First-principles data

rev-vdW-DF2 run on AlCl adspecies on the Al termination of RuAl(100) finished: shortest bond from adsorbate Al to surface Al = 2.63 Å, shortest bond from adsorbate Cl to surface Al = 2.38 Å, Al-Cl bond length within the adsorbate = 2.43 Å